Calculated properties

According to HSE, a Ga atom (bonded to 3 N at 1.87 to 1.89 Å and 1 H at 1.91 Å; bonded to the added H; 3.5 Å into the Al0.25Ga0.75N from the interface at the N face (000-1) of Al0.25Ga0.75N) at interstitial H (charge +1; 5.4 Å into the Al0.25Ga0.75N from the interface at the N face (000-1) of Al0.25Ga0.75N) in a stack of Al2O3 layer on the (0001) surface of Al0.25Ga0.75N (remark: one small model of the interface; the glass has partly ordered) has an intrinsic-atomic-orbital (IAO) charge of Ga (ground state) of 0.88 e.